First-principles data

α-cristobalite SiO₂(101) surface with 4.9 NH₂ groups per nm², etch step (*O)SiF3 + HCl(g) → *OH + SiClF3(g) (HCl breaking the last Si-O back bond; once the site has reacted with 2 HF), 1.63 nm² cell; rev-vdW-DF2//r²SCAN+rVV10 (remark: not checked against measurements; the surface is metastable, as it has a lower form); ΔE (separated reactants → separated products) 0.62 eV; overall reaction energy at the best site identified (reactants and products both separated) 0.41 eV; reaction energy from separated reactants to adsorbed products 0.23 eV
ZrO₂(1̄11) (monoclinic, hydroxylated, bridging OH at 4.5 nm⁻²), Si atom (bonded to 2 H and 2 Cl, and to 2 O of the surface) of intact adsorbed SiH2Cl2, coverage 0.75 per nm²; HSE06 ΔSCF on r²SCAN+rVV10 geometries (remark: its lab check passed, but had no case like this; at best metastable, as a reacted form is lower; a bond of the surface opens); binding energy E_b of the silicon 2p3/2 level with respect to the vacuum level of the surface without adsorbates (calibrated to one measured line) 106.37 eV
pristine β-Si₃N₄(0001), C atom (bonded to 3 F and C; one of 2 alike) of intact adsorbed hexafluoroacetylacetone (enol), coverage 0.67 per nm²; PBEsol ΔSCF on r²SCAN+rVV10 geometries (remark: not checked against measurements; the surface is metastable, as it has a lower form; at best metastable, as a reacted form is lower); core-level C 1s binding-energy shift relative to C bonded to 3 F and C in gaseous Hhfac, a mean over 2 such atoms -1.29 eV
the gas-phase ligand exchange Al(CH3)2Cl + Si(CH3)3(N(CH3)2) → Al(N(CH3)2)(CH3)2 + SiCl(CH3)3; ωB97X-D3(BJ); S(products) − S(reactants) at 298 K and 1 bar -18.4 J/(mol K); zero-point energy correction to the reaction enthalpy 0.8 kJ mol⁻¹
a-InGaO (In:Ga = 2:1), O atom (bonded to 4 In; 3.28 Å from the defect) at an O vacancy (charge +2; the missing O was bonded to 2 In and 1 Ga; nearest metals Ga at 2.0 Å, In at 2.2 Å, In at 2.6 Å, In at 3.0 Å and Ga at 3.4 Å); HSE06 on r²SCAN geometries (remark: such values missed their lab check; a learned potential made the glass); C_Q (e²qQ/h) of ¹⁷O 2.22 MHz
H-elimination step cyclo[CH₂CH₂CH₂CH₂CH₂CH₂]* → cyclo[CH₂CH₂CH₂CH₂CH₂CH]* + H* on a Ti₅Si₃(0001) slab with Si/Ti termination; optB88-vdW//rev-vdW-DF2 (remark: the same calculation in rev-vdW-DF2 missed its lab check; the program warned about an electronic state); activation energy from the adsorbed reactant 0.58 eV; E_TS relative to the gas-phase reactant -0.20 eV
MgO (Fm-3m), Ge on Mg's site, neutral; HSE06 (partly with r²SCAN force constants) + T-matrix (remark: not checked against measurements); lowest resonant phonon-scattering frequency, sharp or broad, from the scattering phase shifts 4.4 THz
regular Si-Si bond with 2 added F in the interfacial region of Si₄O₅N₂ on Si(001), 0.1 Å into the amorphous Si4O5N2 from interface 2; r2SCAN (remark: one site in one model; a lower state of another sort isn't counted; not checked against measurements); binding energy (positive if bound) relative to 2 separate atoms of interstitial F 5.3 Å into the Si (Fermi level at the VBM of Si) 2.23 eV; binding energy (positive if bound) relative to 2 separate atoms of interstitial F 5.3 Å into the Si (Fermi level at mid-gap of Si) 2.99 eV; binding energy (positive if bound) relative to 2 separate atoms of interstitial F 5.3 Å into the Si (Fermi level at the CBM of Si) 3.36 eV
gas-phase abstraction pathway from RhH(CO)₄ + Br to Rh(CO)₄ + HBr; PW6B95-D3(BJ)//ωB97X-D3(BJ) (remark: the same calculation in ωB97M-V missed its lab check on activation energies); doublet TS enthalpy relative to isolated reactants (T = 298 K) -43.5 kJ mol⁻¹
a-InZnO (In:Zn = 1:1), O atom (neighbours Zn at 1.93 Å (which has 4 O), Zn at 1.95 Å (4 O), Zn at 2.17 Å (4 O), In at 2.20 Å (5 O); 2.61 Å from the defect) at an O vacancy (charge +2; the missing O was bonded to 1 In and 3 Zn; nearest metals In at 1.9 Å, Zn at 2.2 Å, Zn at 2.6 Å, Zn at 3.0 Å and Zn at 3.3 Å), 1 eV broadening, energy scale calibrated to ZnO's measured peak; r²SCAN with half a core hole (remark: such values missed their lab check; a learned potential made the glass; includes a lasting rearrangement of the glass); onset energy of the oxygen K-edge NEXAFS spectrum at the 0.25 Mb level 531.61 eV; E_centroid (O K-edge XAS, 528–548 eV) 538.63 eV; O K-edge NEXAFS peak position (1st of 4) 534.8 eV; O K-edge XAS peak position (peak 2 of 4) 537.0 eV; energy of the 3rd of 4 peaks in the O K-edge XAS spectrum 542.7 eV; O K-edge XANES peak energy (peak 4 of 4) 545.9 eV
otherwise hydrogen-covered silicon (110) face, band of the symmetric Ge-Cl stretch of Cl bonded to Ge (mixed with the Ge-Si stretch of Si bonded to Ge and three Si; motion of the slab's own bonds; one mode per cell) at the reacting site after the step GeCl4(g) → GeCl3* + Cl* (at two bonded surface atoms (bare Si and bare Si)), 1.3 nm² cell; r²SCAN+rVV10 (remark: the product may have lower forms; less sure, as it couples to atoms that were held); assigned motion's contribution to the vibrational band 59 %
combined attack of HF and H₃O⁺ on a Ga(OH)₂(H₂O)-OGa(OH)₂(H₂O) cluster representing Ga₂O₃ with Ga–O bond rupture in aqueous medium, 3 further explicit waters, etchant at 1 mol/L, its parts already together, a path on which the metal first binds the new group; ωB97M-V/SMD//B3LYP-D4 (remark: this method missed its lab check; includes the metal's uptake of water; the metal may hold too few waters; forms with a further bridge, which can be much lower, were left out); ΔE_el(separated reactants → reactant complex) -158.2 kJ mol⁻¹; electronic energy of TS1 (Ga–F bond formation) relative to the isolated reactants -132.6 kJ mol⁻¹
alpha-gallium nitride, Mn–Sn defect pair (Mn_Ga–Sn_Ga), charge +1, spin 2, about C1 symmetry, nucleus: Mn with 4 N at 1.94 to 2.06 Å, part of the defect and with the most spin; r²SCAN on HSE06 geometries; integrated spin magnetization in the atom's Voronoi volume 3.717 electrons
reaction Ni(tmeda)Cl2* + SiCl3* → Ni(tmeda)Cl* + SiCl4* on Ni/Si-terminated NiSi(010) (axes b < a < c), tmeda: tetramethylethylenediamine; harmonic transition-state theory on optB88-vdW//rev-vdW-DF2 (remark: the same calculation in rev-vdW-DF2 missed its lab check on barriers); log10 of the forward rate constant in site⁻¹ s⁻¹ at 200 °C and unit coverages -3.4; log10 of the forward rate constant in site⁻¹ s⁻¹ at 300 °C and unit coverages -0.6; log10 of the forward rate constant in site⁻¹ s⁻¹ at 400 °C and unit coverages 1.4; log10 of the backward rate constant in site⁻¹ s⁻¹ at 300 °C and unit coverages 3.2
YF₃ bulk phase (Pnma), etch reaction YF3(s) + 2 PMe3(g) → YF3(PMe3)2(g); RPBE//r²SCAN+rVV10 (remark: only r2SCAN+rVV10 has a lab check's verdict); ΔE_overall per atom removed 1.19 eV
gas-phase proton-transfer reaction TaH₃(CH₃O)₂ + H₂ → TaH₄(CH₃O) + CH₃OH; transition-state theory with Eckart tunneling on r²SCAN-D4//ωB97X-D3(BJ) (remark: the same calculation in ωB97M-V missed its lab check on rates); common logarithm of the high-pressure limiting rate coefficient in cm³ molecule⁻¹ s⁻¹ at 100 °C -36.1; common logarithm of the high-pressure limiting rate coefficient in cm³ molecule⁻¹ s⁻¹ at 200 °C -29.8; common logarithm of the high-pressure limiting rate coefficient in cm³ molecule⁻¹ s⁻¹ at 300 °C -25.8; common logarithm of the high-pressure limiting rate coefficient in cm³ molecule⁻¹ s⁻¹ at 400 °C -23.2